{"formula": "(111)-cut slab of cubic ZrO₂ (P4̄3m) with 5 cationic layers and vacuum on both sides", "case": "with 1 HF taken up on each face per 45 Å² cell", "xc": "LDA on r²SCAN+rVV10 geometries", "remark": "not checked against measurements; the film left that phase as it relaxed, and what it became depends on the search", "excess energy per surface area (mean of both faces, relative to the crystal and free HF at 0 K) [J/m²]": 0.476, "energy relative to the bulk monoclinic (P21/c) phase and free HF at 0 K [meV per cation]": 199.0}
{"formula": "T-phase (P42/nmc) HfO₂ (101) film with 5 layers of metal ions and vacuum on both sides", "case": "indexed on a 3.6 × 3.6 × 5.2 Å cell, in-plane lattice relaxed, with areas as cut, bare", "xc": "one-shot HSE06 on r²SCAN+rVV10 orbitals and geometries", "remark": "not checked against measurements; the film left that phase as it relaxed, and what it became depends on the search", "excess energy per surface area (mean of both faces, relative to the crystal) [J/m²]": 0.695, "energy relative to the bulk monoclinic (P21/c) phase [meV per cation]": 349.3}
{"formula": "substrate-free Hf₀.₅Zr₀.₅O₂ film with a thickness of 6 cation layers, cut parallel to the (001) plane of the polar Pca21 crystal", "case": "polar axis c, Hf and Zr in alternate planes, 1×2 cell, with 3 × (F⁻ added on the positive face and O replaced by F on the negative face) per 53 Å² cell", "xc": "HSE06 on r²SCAN+rVV10 geometries", "remark": "not checked against measurements; includes the effect of the field from its faces' net charge; it may have no barrier to the lower form; only metastable", "excess energy per surface area (mean of both faces, relative to the crystal and free HF and H2O at 0 K) [J/m²]": 0.418, "energy relative to the bulk monoclinic (P21/c) phase and free HF and H2O at 0 K [meV per cation]": 182.1}